Cu2C3S3 (P-1)
functional: DFT (r2SCAN)
V/N: 14.7 Å³ per atom

AgPbSeF (#129)
functional: optB88-vdW
V/N: 20.7 Å³ per atom